DFT results

LaHfGe (P4/nmm); DFT (PBEsol) (remark: doubtful: two programs disagree under PBEsol); ρλ product along [001]: 18.65 10⁻¹⁶ Ω m²
Pd3AuInSn (P3m1); DFT (PBEsol); ρλ product along [001]: 10.86 10⁻¹⁶ Ω m²
tetragonal SrPdGa3 (No. 107), same cell size and shape as SrPdAl3; r2SCAN meta-GGA; ρλ product along [001]: 16.24 10⁻¹⁶ Ω m²
MoRu2 (P-6m2); DFT (PBEsol); ρλ product along [001]: 8.563 10⁻¹⁶ Ω m²
tetragonal CaPdRhP2 (No. 119); r2SCAN meta-GGA; ρλ product along [001]: 10.44 10⁻¹⁶ Ω m²
hexagonal YRh3Ga2 (No. 191); DFT (PBEsol); ρλ product along [001]: 6.606 10⁻¹⁶ Ω m²; Hill-averaged Poisson ratio: 0.279; aggregate compressional wave velocity V_P: 5.588 km s⁻¹; polycrystalline transverse sound velocity: 3.093 km s⁻¹; θ_D from elastic constants: 402.5 K
hexagonal PtPd5 (No. 187), same cell size and shape as PtAg5; DFT (PBEsol); ρλ product along [001]: 7.327 10⁻¹⁶ Ω m²
tetragonal TaTiSb (No. 129), same cell size and shape as HfTiSb; r2SCAN meta-GGA; ρλ product along [001]: 30.79 10⁻¹⁶ Ω m²
tetragonal CaSr3Zn2 (No. 99); r2SCAN meta-GGA; ρλ product along [001]: 23.23 10⁻¹⁶ Ω m²
SrLaGe4 (I-4m2); DFT (PBEsol); ρλ product along [001]: 20.29 10⁻¹⁶ Ω m²
rhombohedral HfCoGe2Si2 (No. 160); r2SCAN meta-GGA; ρλ product along [001]: 16.05 10⁻¹⁶ Ω m²
hexagonal BaZnGa (No. 194); r2SCAN meta-GGA; ρλ product along [001]: 43.77 10⁻¹⁶ Ω m²